Computed values

Within r2SCAN+U, MnSc2NpO8 (space group Cmmm) is found to have a computed band-gap energy of 1.6 eV.